Computed values

Ge₃SeTe₂ (No. 156), biaxially strained by +2.4% in the (0001) plane by DFT (LDA) (remark: without LO-TO splitting) → top zone-centre optical mode 180 cm^-1
Ti₂Pt₃ (No. 12) by DFT-HSE06 (remark: without LO-TO splitting) → top zone-centre optical mode 296 cm^-1
La₃Zn₂Ge (No. 65) by DFT-PBEsol (remark: without LO-TO splitting) → top zone-centre optical mode 164 cm^-1
SnSTe (No. 24) by SG4 (remark: without LO-TO splitting) → top zone-centre optical mode 315 cm^-1
ZrSc₇Sn₄ (No. 121) by PET-OMat-S (machine-learned potential) (remark: without LO-TO splitting) → top zone-centre optical mode 256 cm^-1
Ta₂Mo₃ (No. 166) by PET-OMat-S (machine-learned potential) (remark: without LO-TO splitting) → top zone-centre optical mode 237 cm^-1
ordered Cs₂Se₀.₅Te₀.₅ (No. 123) by DFT-PBEsol (remark: without LO-TO splitting) → top zone-centre optical mode 93 cm^-1
MgCaZn3Se5 (Imm2) by DFT-r2SCAN (remark: without LO-TO splitting) → top zone-centre optical mode 329 cm^-1
HfSn2Se5Te (Cm) by r2SCAN+rVV10 (remark: without LO-TO splitting) → top zone-centre optical mode 232 cm^-1
CdZn2S2Se (C222) by DFT-HSE06 (remark: without LO-TO splitting) → top zone-centre optical mode 318 cm^-1
BiSeO (No. 139) by MACE-MPA-0 (machine-learned potential) (remark: without LO-TO splitting) → top zone-centre optical mode 372 cm^-1
Al₃AsSb₂ (No. 44), P = 3 GPa by DFT-PBEsol (remark: without LO-TO splitting) → top zone-centre optical mode 364 cm^-1
C54 titanium digermanide, biaxially strained by -1% in the (001) plane by DFT-PBEsol (remark: without LO-TO splitting) → top zone-centre optical mode 316 cm^-1
Ba₂TlSbO₆ (No. 87), P = 12 GPa by HSE12s+SOC (remark: without LO-TO splitting) → top zone-centre optical mode 844 cm^-1
Cs₂BaSn₂Te₄ (No. 12) by MACE-MPA-0 (machine-learned potential) (remark: without LO-TO splitting) → top zone-centre optical mode 156 cm^-1
ordered Zn₀.₅Cd₀.₅SiAs₂ (No. 82) by PET-MAD-S 1.6+D3(BJ) (machine-learned potential) (remark: without LO-TO splitting) → top zone-centre optical mode 394 cm^-1
beta-zirconium monosilicide (No. 63) by PET-OMAD-S (machine-learned potential) (remark: without LO-TO splitting) → top zone-centre optical mode 394 cm^-1
TaGa₂Al₃ (No. 115), cell parameters taken from HfGa₂Al₃ by DFT-HSE06 (remark: without LO-TO splitting) → top zone-centre optical mode 321 cm^-1
LaLu₃O₆ (No. 31), biaxially strained by +1% in the (100) plane by DFT-r2SCAN (remark: without LO-TO splitting) → top zone-centre optical mode 594 cm^-1
BeHgGeSe₄ (No. 82) by DFT-r2SCAN (remark: without LO-TO splitting) → top zone-centre optical mode 478 cm^-1
SrN₆ (No. 70) by PET-MAD-S 1.6 (machine-learned potential) (remark: without LO-TO splitting) → top zone-centre optical mode 2173 cm^-1
Ag3AuS2 (R32) by DFT-r2SCAN (remark: without LO-TO splitting) → top zone-centre optical mode 341 cm^-1
V2WMo (Fm-3m), on the lattice of Ta2WMo by PET-MAD-S 1.6 (machine-learned potential) (remark: without LO-TO splitting) → top zone-centre optical mode 205 cm^-1
Ba2CrO4 (I4/mmm) by DFT-r2SCAN (remark: without LO-TO splitting) → top zone-centre optical mode 481 cm^-1
ordered CaPd₂Si₀.₅Ge₀.₅Bi (No. 38) by DFT-r2SCAN (remark: without LO-TO splitting) → top zone-centre optical mode 315 cm^-1
ordered Cd₀.₄Hg₀.₆S₀.₆Se₀.₄ (No. 44), biaxially strained by -1.2% in the (001) plane by PET-OMat-S (machine-learned potential) (remark: without LO-TO splitting) → top zone-centre optical mode 252 cm^-1
Mg₃O₂Se (No. 71) by PBEsol+D3(BJ) (remark: without LO-TO splitting) → top zone-centre optical mode 440 cm^-1
Ba2CuO3 (Immm), +1.5% biaxial strain in the (001) plane by DFT-r2SCAN (remark: without LO-TO splitting) → top zone-centre optical mode 484 cm^-1
Nb6As5P (P-62m) by MACE-MPA-0 (machine-learned potential) (remark: without LO-TO splitting) → top zone-centre optical mode 274 cm^-1
Sr₂Ni₂OSe₂F₂ (No. 139), P = 12 GPa by DFT-r2SCAN (remark: without LO-TO splitting) → top zone-centre optical mode 539 cm^-1
BeZn3S2Se2 (Cmm2) by DFT-r2SCAN (remark: without LO-TO splitting) → top zone-centre optical mode 468 cm^-1
AgAuCdSiS₄ (No. 82) by DFT-HSE06 (remark: without LO-TO splitting) → top zone-centre optical mode 504 cm^-1